Simulation summary

At the GGA-PBEsol level, the neutral Mg vacancy (next to 1 Cu, 2 Ir, 5 La and 4 Mg) in Mg$_{4}$La$_{2}$IrCu (No. 38) (24-atom supercell, referenced to the pure elements) shows a formation energy of 1.79 eV. At the GGA-PBEsol level, the (11-20) surface of ZrPdAg (P63/mmc) (9.4 Å film) shows a density of states within about 0.2 eV of the Fermi level of 0.851 states/eV per atom. According to rev-vdW-DF2, rhombohedral Sb (No. 166) (remark: doubtful) has a density of states within about 0.4 eV of the Fermi level of 0.143 states/eV per atom. According to r²SCAN, Rh$_{2}$CoAl$_{3}$ (No. 123) has a density of states within about 0.2 eV of the Fermi level of 0.230 states/eV per atom, a spin polarisation near the Fermi level of 41.87 %, a shear modulus (Hill average) of 121.3 GPa, a Young's modulus (Hill average) of 303.4 GPa, an elastic constant C11 of 344.1 GPa and an elastic constant C12 of 135.5 GPa. At the GGA-PBEsol level, the Y$_{4}$PtZn$_{2}$Al(11$\bar{2}$0) surface (No. 166) (film thickness 5.0 Å) shows a density of states within about 0.2 eV of the Fermi level of 1.071 states/eV per atom. At the r²SCAN level, Ge on the Ga site in MgGaAlO$_{4}$ (No. 12) (1 out of 6) shows a net spin moment of the cell of 1 μB and a largest spin moment on one atom of 0.239 μB. At the PET-OMat-S+D3(BJ) (machine-learned potential) level, ordered ZnSn$_{0.25}$Ge$_{0.75}$N$_{2}$ (No. 1) shows a formation energy of -0.27 eV per atom. According to HSE, RhCuSe4 (P2/m) (remark: doubtful: it includes the strain energy of another functional's geometry) has a formation energy of -0.37 eV per atom. According to r²SCAN, YCuAl (P-62m) has a density of states within about 0.4 eV of the Fermi level of 0.492 states/eV per atom. At the r²SCAN level, Ge substituting for P (site 1 of 2) in In3PAs2 (Pm) (1 in 4) shows a lattice constant a of 7.376 Å, a lattice constant b of 4.292 Å, a lattice constant c of 10.54 Å, a mean distance from the doped site to its 4 nearest neighbours of 2.610 Å and a change in volume per atom of 1.002 %. At the r²SCAN level, the LaAl$_{2}$Ge$_{2}$(11$\bar{2}$0) surface (No. 164) (film thickness 6.4 Å) shows a work function of 3.62 eV. At the r2SCAN+D3(BJ) level, vanadium on the Hf site (site 2 of 3) in ordered Hf$_{0.75}$Zr$_{0.25}$S$_{1.75}$Se$_{0.25}$ (No. 6) (1 out of 6) shows a substitution energy of 3.10 eV.